Simulation summary

| formula | symmetry | theory | frequency of the highest polar LO mode [1/cm] |
|---|---|---|---|
| GeV₄S₈ | F-43m | r²SCAN+U and PBEsol+U | 419 |
| dittmarite-type KNiPO₄·H₂O | - | r²SCAN+U and HSE06 | 3570 |
| Bi2B8O15 | P-1 | r2SCAN meta-GGA | 1558 |
| lanthanum chromate(V) | I4₁/amd | r²SCAN+U and HSE06 | 954 |
| Ba₂NdMoO₆ | P-1 | r²SCAN+U and HSE06 | 733 |
| BaAlTaO₅ | C2/c | r2SCAN meta-GGA | 823 |
| yttrium triformate | R3m | r2SCAN meta-GGA | 3068 |
| lutetium carbodiimide | R-3c | r2SCAN meta-GGA | 2268 |